We ran r2SCAN shifted to the HSE06 gap on CdTcF6 (R-3) and found that its direct absorption edge (α = 1 μm⁻¹) is 5.32 eV, its calculated absorption onset relative to the band gap is 1.13 eV, its direct absorption edge (α = 10 μm⁻¹) is 6.91 eV, its 589 nm absorption coefficient due to k-conserving transitions is 0.00 per μm and its maximum theoretical PV efficiency for a 0.5-micrometer-thick absorber (direct absorption only) is 0.0 %. We ran r2SCAN meta-GGA on AuAgSrBa (F$\bar{4}$3m) and found that its real part of the dielectric function at 633 nm is -0.41 and its dielectric loss factor ε″ at 633 nm wavelength is 5.3. When kesterite ZnAg$_{2}$GeS$_{4}$ (I$\bar{4}$) is calculated with r2SCAN meta-GGA, the germanium 4p occupation number per atom is 2.1, the sulfur 3p occupation number per atom is 4.9 and the occupied S 3p band center relative to the valence band maximum is -3.10 eV. When Y$_{3}$SiTe$_{2}$ (C2/c) is calculated with r2SCAN+rVV10, the closest Y–Si contact distance is 2.87 angstrom and the closest Y–Te contact distance is 3.04 angstrom.